First-principles data

| Crystal | Symmetry | System | Method | Remark | Result |
|---|---|---|---|---|---|
| α-cristobalite SiO2(101) slab bearing 4.9 single silanols (≡Si-OH) per square nanometer of surface | - | band of the C-C stretch of CH3 bonded to C (the 3rd highest in wavenumber of 3 such; 2 modes per cell) at the reacting site after the step O-H* + Mo(NtBu)2(NMe2)2 → O-Mo(NtBu)2(NMe2)* + HNMe2, cell area 1.6 nm² | rev-vdW-DF2 | such values missed their lab check in r2SCAN+rVV10; the product may have lower forms | intensity-weighted mean harmonic frequency 791 cm-1 |
| Ge at the coincidence interface of Mo(110) with N-terminated TiN(111) | - | one solute atom per 0.98 nm², matched at 14:13 surface cells, rotated by 0.8°, TiN strained by 0.2% and -2.7% | RPBE | not checked against measurements; an idealized interface, with no sites tried inside the TiN | solute binding energy at the most stable site relative to a substitutional site in bulk Mo, negative if bound -0.31 eV |
| Re substituted at the Ta position in non-crystalline Ta4N | - | sample mean, one value per site | PBEsol on r2SCAN geometries | not checked against measurements; a learned potential made the glass | E_sub with μ_Re and μ_Ta set to the bulk elements 0.36 eV |
| F-covered AlN(0001) (3 F per 4 topmost Al) | - | surface Al atom (bonded to F and 3 N; 1.7 Å below the adsorbate-free surface's top heavy atom) beside intact adsorbed acetic acid, adsorbed at a surface density of 1.00 × 10¹⁴ per cm² | r2SCAN+rVV10 | the slab has an unscreened polarization field; a bond of the surface opens | Al–F bond length 1.66 Å; length of the shortest aluminum–nitrogen bond 1.89 Å; longest Al–N bond length 1.92 Å |
| O_3≡Si• defect near the SiO2/Si(001) interface (model 3) | - | 3.6 Å into the amorphous SiO2 from interface 2, total charge 0, reaction: Si• + HCl → Si-Cl + H | HISS | one path at one site in one model; not checked against measurements | energy of the separated products relative to the separated reactants -0.46 eV |
| PbF2 bulk phase | Fm-3m | etch reaction PbF2(s) + CO(g) → PbF2(CO)(g) | ωB97M-V//r2SCAN+rVV10 | only r2SCAN+rVV10 has a lab check's verdict | overall reaction energy per removed atom 2.34 eV |
| bare Co(0001) | - | reaction NMe2* → NMe* + CH3* (ligand's decomposition on a metal; following HNMe2 → NMe2* + H), 0.84 nm² cell | transition-state theory on RPBE//r2SCAN+rVV10 | not checked against measurements | base-10 logarithm of the barrier-crossing rate constant in s⁻¹ at 100 °C -4.4; base-10 logarithm of the barrier-crossing rate constant in s⁻¹ at 200 °C -0.6; base-10 logarithm of the barrier-crossing rate constant in s⁻¹ at 300 °C 1.8; base-10 logarithm of the barrier-crossing rate constant in s⁻¹ at 400 °C 3.5 |
| a-InGaZnO (In:Ga:Zn = 4:1:1) | - | O atom (bonded to 2 In and 1 Ga; 3.01 Å from the defect) at an O vacancy with one H 4.0 Å away (charge -1; as H on metal; the missing O was bonded to 4 In; the metals nearest to the vacant site are In at 1.7 Å, In at 1.9 Å, In at 2.0 Å, Zn at 3.7 Å and Ga at 3.8 Å) | DFT-r2SCAN | not checked against measurements; a learned potential made the glass; metals trap two of the electrons, and in HSE06 such forms are almost never as stable as charge +1; without the cell's charged background, about 0.2 eV higher per unit of positive charge; with the core hole its sign may differ | O 1s binding energy shift in the initial-state approximation, relative to the O mean in the pristine film 0.08 eV; initial-state O 1s core-level shift (CLS) from the same atom's binding energy in the pristine structure -0.24 eV |
| bare Al(111) | - | surface Al atom (bonded to 6 Al, and to N of the adsorbate; 0.5 Å above the adsorbate-free surface's top heavy atom) beside intact adsorbed SiH3(NMe2), coverage 0.91 per nm² | r2SCAN+rVV10 | - | smallest bonded Al–Al distance 2.85 Å; maximum Al–Al bond length 2.87 Å; Al(surface)-N(adsorbate) bond distance 2.21 Å |
| amorphous Ga-Zn oxide (Ga:Zn = 5:1) | - | O atom (neighbours Ga at 1.84 Å (which has 5 O), Ga at 1.85 Å (4 O), Ga at 1.94 Å (5 O), Ga at 2.30 Å (5 O)), defect-free, quenched sample 2, 1 eV broadening, energy scale calibrated to ZnO's measured peak | r2SCAN with a full core hole | not checked against measurements; a learned potential made the glass | O K-edge XAS peak cross-section (1st of 4 peaks) 1.16 Mb; absolute height of the 2nd of 4 peaks in the oxygen K-edge absorption spectrum 1.01 Mb; σ_peak (O K-edge XAS, peak 3 of 4) 0.66 Mb; oxygen K-edge X-ray absorption cross section at peak 4 of 4 0.44 Mb |
| a-InGaZnO (In:Ga:Zn = 5:1:6) | - | O atom (of those within 4 Å) whose 1s level changes most at an O vacancy (charge +2) | r2SCAN with half a core hole | such values missed their lab check; a learned potential made the glass; some sites aren't minima in HSE06; some sites include a lasting rearrangement of the glass | ⟨E_onset⟩ of the O K edge (mean of 5 sites coordinated to 1 In + 1 Ga + 2 Zn, σ_abs = 0.25 Mb, broadening 1 eV, aligned to exp. ZnO peak) 531.57 eV; average O K-edge XAS onset for the 5 atoms with 1 In and 3 Zn nearest neighbors (σ_abs = 0.25 Mb, 1 eV broadening, calibrated against the measured peak of ZnO) 531.42 eV; O K-edge XAS centroid (528–548 eV, 1 eV broadening, calibrated to the measured ZnO peak, averaged over 28 sites) 538.48 eV; O K-edge XANES centroid energy (min. of 28 sites, range 528–548 eV, broadening 1 eV, calibrated to the expt. ZnO peak) 537.78 eV; O K-edge absorption centroid (528–548 eV, 1 eV broadening, calibrated to the measured ZnO peak, maximum over 28 sites) 539.19 eV; 1σ spread of the O K-edge absorption centroid over 28 sites 0.31 eV |
| amorphous In-Ga-Zn oxide (In:Ga:Zn = 1:4:1) | - | O atom (bonded to 3 Ga; to 3 Ga and 1 Zn without the defect; 2.56 Å from the defect) at an O vacancy holding one H (charge -1; as H on metal; the missing O was bonded to 1 In, 1 Ga and 1 Zn; nearest metals Ga at 1.7 Å, In at 2.0 Å, Zn at 2.2 Å, Ga at 3.2 Å and Ga at 3.7 Å) | DFT-r2SCAN | not checked against measurements; a learned potential made the glass; metals trap two of the electrons, and in HSE06 such forms are almost never as stable as charge +1; without the cell's charged background, about 0.2 eV higher per unit of positive charge; with the core hole its sign may differ | O 1s binding energy shift in the initial-state approximation, relative to the O mean in the pristine film 0.21 eV; initial-state O 1s core-level shift (CLS) from the same atom's binding energy in the pristine structure -0.03 eV |
| bulk InSb (F-43m) in which 1.56% of the indium sites are occupied by cadmium (impurity density 2.3×10²⁰ cm⁻³) | - | ordered doping with neutral centers, lattice parameters constrained to undoped r2SCAN+rVV10 values, excluding spin-orbit coupling | LAK on r2SCAN geometries | not checked against measurements | free holes per dopant 1 |
| amorphous indium gallium oxide with an atomic In:Ga ratio of 2:1 | - | O atom (bonded to 4 In; 3.70 Å from the defect) at an O vacancy holding two H (charge +2; as one H on metal and a hydroxyl; the missing O was bonded to 2 In and 1 Ga; nearest metals Ga at 1.9 Å, In at 2.2 Å, In at 2.2 Å, In at 3.4 Å and In at 3.7 Å) | DFT-r2SCAN | not checked against measurements; a learned potential made the glass; without the cell's charged background, about 0.2 eV higher per unit of positive charge; with the core hole its sign may differ | O 1s binding energy shift in the initial-state approximation, relative to the O mean in the pristine film 0.00 eV; initial-state O 1s core-level shift (CLS) from the same atom's binding energy in the pristine structure -0.01 eV |
| the aqueous cleavage of the Si-N bond of Si(NH2)3-NH2 (a cluster model of silicon nitride) by acid hydrolysis with H3O⁺ | - | 4 further explicit waters, etchant at 1 mol/L, an alternative to the lowest path found, associative path | PBE0-D3(BJ)/SMD//B3LYP-D4 | this method missed its lab check; a structure keeps a stray imaginary mode; ωB97M-V's Si-N barriers are far below those from measured etch rates | free energy of activation ΔG_act (25 °C, max. rise from reactants or any prior minimum) 39.7 kJ mol⁻¹ |
| H-covered AlN(000-1) surface | - | neutral As atom on N's site, H on three of every four top atoms, 1.00 nm² cell | HSE06-D3(BJ)//r2SCAN+rVV10 | includes a rearrangement of the surface; its k-points omit Γ, so the gap may be too wide | theoretical gap of the thin slab with its surface states (with As in the top atomic layer (a covered site)) 3.98 eV; highest occupied level of the slab (with As in the top atomic layer (a covered site), relative to vacuum) -4.92 eV; lowest unoccupied level of the slab (with As in the top atomic layer (a covered site), relative to vacuum) -0.93 eV; theoretical gap of the thin slab with its surface states (with As in the top atomic layer (a threefold site)) 4.16 eV; highest occupied level of the slab (with As in the top atomic layer (a threefold site), relative to vacuum) -5.04 eV; lowest unoccupied level of the slab (with As in the top atomic layer (a threefold site), relative to vacuum) -0.88 eV |
| hydroxyl-terminated β-Ga2O3(010), 5.8 terminal OH and 5.8 bridging OH per nm² | - | reaction O-Sn(tBu)(NMe2)2* + H2O → O-Sn(tBu)(NMe2)(OH)* + HNMe2 (co-reactant's ligand exchange; following O-H* + Sn(tBu)(NMe2)3 → O-Sn(tBu)(NMe2)2* + HNMe2; the grafted Sn is bonded to one O and one OH of the surface), 1.37 nm² surface cell | r2SCAN+rVV10 | - | qB(reacting Sn, TS) 2.07 e; qB(reacting N, TS) -1.20 e |
| the aqueous equilibrium [NbO(OH)3(H2O)2] + Br⁻ + H⁺ ⇌ [NbOBr(OH)2(H2O)2] + H2O | - | - | PBE0-D3(BJ)/SMD//B3LYP-D4 with no outer waters and a literature proton hydration energy | not checked against measurements, and ωB97M-V/SMD's mean absolute error on binding constants is 9.3 log units | log10 equilibrium constant (25 °C) 6.2 |
| Ir | Fm-3m, no. 225 | kink in a densely packed, square-faceted step of type A on the (111) facet, vicinal model: unreconstructed (659), interkink distance = 9.5 Å, terrace width = 8.9 Å, Ir site average for coordination 10 within 3.25 Å | DFT-PBEsol | - | displacement Δz from the ideal bulk site along the outward normal of the vicinal surface 0.05 Å; average change from bulk in the lengths of bonds to neighboring atoms 0.1 %; occupied d-band center relative to the Fermi level -3.27 eV |
| B1-phase Zn0.67Mg0.33O with La occupying 8.33% of the cation sites and 4.17% of the cation sites vacant for charge compensation | - | stress-free, Zn26Mg16La4O48 SQS supercell, one configuration | r2SCAN+rVV10 | this method missed its lab check; a harder search found a lower structure | ΔE vs. wurtzite (B4) 33.1 meV per formula unit |
| amorphous gallium zinc oxide with an atomic Ga:Zn ratio of 2:1 | - | Ga atom (bonded to 4 O; 3.78 Å from the defect) at an O vacancy with one H 3.5 Å away (charge -1; as H on metal; the missing O was bonded to 2 Ga and 1 Zn; the metals nearest to the vacant site are Ga at 1.3 Å, Ga at 1.8 Å, Zn at 2.1 Å, Ga at 3.2 Å and Ga at 3.5 Å) | HSE06 on r2SCAN geometries | such values missed their lab check; a learned potential made the glass; metals trap two of the electrons; the sign means little, as η is near 1 | ⁷¹Ga quadrupolar coupling constant C_Q -14.8 MHz |
| reaction HfCp(NH)Cl3* → Hf(HCl)CpNCl2* on Hf/N-terminated HfN(100) | - | - | rev-vdW-DF2 | this method puts whole depositions too far uphill; an adsorbate's ring lies on the surface, and has nearly left its metal | reaction energy at infinite separation of the adsorbed species 2.67 eV |
| a Ga dangling bond (backed by three N) with added SH near the interface of SiO2 on the polar faces of GaN | - | 0.6 Å into the GaN from interface 1, the Ga face, (0001), of GaN against SiO2 | HISS | one site in one model; shallow levels aren't counted; a lower structure may be missing; the passivant also bonds to other atoms; a nearby site is lower; a lower state of another sort isn't counted; its depth differs with its charge | energetically favoured charge state with EF at the top of the GaN valence band 2 e; q (EF at GaN CBM) 0.00 e |
| Ru(0001) surface with a monolayer of hydrogen adsorbed at fcc hollow sites | - | C atom (in C12H33HfN4, which has no bond to the surface; bonded to 2 H, N and C; C-N 1.46 Å, C-C 1.51 Å) of reacted Hf(NEtMe)4 (turned into C12H33HfN4 (with H from the slab, with no bond to the surface)), adsorbed at a surface density of 0.63 × 10¹⁴ per cm² | r2SCAN ΔSCF on r2SCAN+rVV10 geometries | not checked against measurements; other products may be lower | initial-state part of the C 1s shift (relative to C bonded to 2 H, N and C in gaseous Hf(NEtMe)4, after adding the adsorbate-free surface's work function) 1.62 eV |